Task: estimate the r2SCAN+rVV10 result for Au4Sb2Te3 [C2/m].
Answer: colour CIELAB (L*) 91, colour CIELAB (a*) 0.00, colour CIELAB (b*) 2 and colour CIELAB (C*) 2

Task: estimate the r²SCAN result for NbGe [P212121].
Answer: colour CIELAB (L*) 76, colour CIELAB (a*) 2, colour CIELAB (b*) 3 and colour CIELAB (C*) 3

Task: estimate the r²SCAN result for Sc3Ru4Al [Pmmm].
Answer: colour CIELAB (L*) 66, colour CIELAB (a*) 5, colour CIELAB (b*) -8 and colour CIELAB (C*) 9

Task: estimate the r²SCAN result for Ta11Nb4B20 [Immm].
Answer: colour CIELAB (L*) 76, colour CIELAB (a*) 3, colour CIELAB (b*) 1 and colour CIELAB (C*) 3

Q: What does r²SCAN give for Hf2ZrCu6 [P6/mmm]?
A: The colour CIELAB (L*) is 83, the colour CIELAB (a*) is -1, the colour CIELAB (b*) is 11 and the colour CIELAB (C*) is 11.

Task: estimate the r²SCAN result for Ag2AuGe [C2/c].
Answer: colour CIELAB (L*) 88, colour CIELAB (a*) -1, colour CIELAB (b*) 4 and colour CIELAB (C*) 5

Q: What does r²SCAN give for Zr6Sb2P [P-62m]?
A: The colour CIELAB (L*) is 80, the colour CIELAB (a*) is -1, the colour CIELAB (b*) is 15 and the colour CIELAB (C*) is 15.

Task: estimate the r²SCAN result for CaCo2B2 [I4/mmm].
Answer: colour CIELAB (L*) 69, colour CIELAB (a*) 1, colour CIELAB (b*) 15 and colour CIELAB (C*) 15

Task: estimate the r²SCAN result for Ca2Cu4AlGe3 [P-4m2].
Answer: colour CIELAB (L*) 78, colour CIELAB (a*) -4, colour CIELAB (b*) 15 and colour CIELAB (C*) 16

Q: What does r²SCAN give for La2Zn7In [P-4m2]?
A: The colour CIELAB (L*) is 79, the colour CIELAB (a*) is -2, the colour CIELAB (b*) is 3 and the colour CIELAB (C*) is 3.

Task: estimate the r²SCAN result for Zr2Ni2Cu [Immm].
Answer: colour CIELAB (L*) 79, colour CIELAB (a*) 0.00, colour CIELAB (b*) 0.00 and colour CIELAB (C*) 0.00

Q: What does r²SCAN give for YCu2Zn10 [Fmmm]?
A: The colour CIELAB (L*) is 83, the colour CIELAB (a*) is 2, the colour CIELAB (b*) is 0.00 and the colour CIELAB (C*) is 2.

Task: estimate the r2SCAN+rVV10 result for SrBi3 [Pm-3m].
Answer: colour CIELAB (L*) 89, colour CIELAB (a*) 2, colour CIELAB (b*) 2 and colour CIELAB (C*) 2

Q: What does r²SCAN give for Mg14ZnAl [Amm2]?
A: The colour CIELAB (L*) is 96, the colour CIELAB (a*) is 0.00, the colour CIELAB (b*) is 0.00 and the colour CIELAB (C*) is 0.00.

Task: estimate the r²SCAN result for RhPtCuIn [F-43m].
Answer: colour CIELAB (L*) 78, colour CIELAB (a*) 0.00, colour CIELAB (b*) 2 and colour CIELAB (C*) 2

Task: estimate the r²SCAN result for NbPt4Zn3 [P4/mmm].
Answer: colour CIELAB (L*) 82, colour CIELAB (a*) -1, colour CIELAB (b*) 6 and colour CIELAB (C*) 6

Task: estimate the r²SCAN result for Pd3Pt4Zn2 [C2/m].
Answer: colour CIELAB (L*) 85, colour CIELAB (a*) 1, colour CIELAB (b*) 6 and colour CIELAB (C*) 6

Q: What does r²SCAN give for Cu2SbSe4 [P-42m]?
A: The colour CIELAB (L*) is 55, the colour CIELAB (a*) is 4, the colour CIELAB (b*) is -2 and the colour CIELAB (C*) is 5.

Task: estimate the r²SCAN result for HfRhGe2 [Pbam].
Answer: colour CIELAB (L*) 75, colour CIELAB (a*) 0.00, colour CIELAB (b*) 0.00 and colour CIELAB (C*) 0.00

Task: estimate the r²SCAN result for V4InC2S [P-6m2].
Answer: colour CIELAB (L*) 75, colour CIELAB (a*) 2, colour CIELAB (b*) -1 and colour CIELAB (C*) 2

Task: estimate the r²SCAN result for Ta3Nb3Ru2 [Immm].
Answer: colour CIELAB (L*) 80, colour CIELAB (a*) 1, colour CIELAB (b*) 2 and colour CIELAB (C*) 2

Q: What does r²SCAN give for LaPdCuSn2 [P21/m]?
A: The colour CIELAB (L*) is 75, the colour CIELAB (a*) is 3, the colour CIELAB (b*) is 5 and the colour CIELAB (C*) is 6.

Q: What does r²SCAN give for Y5In2Ga2 [Cmce]?
A: The colour CIELAB (L*) is 75, the colour CIELAB (a*) is 2, the colour CIELAB (b*) is 6 and the colour CIELAB (C*) is 7.

Task: estimate the r²SCAN result for Y6InGa2 [Immm].
Answer: colour CIELAB (L*) 76, colour CIELAB (a*) 2, colour CIELAB (b*) 5 and colour CIELAB (C*) 6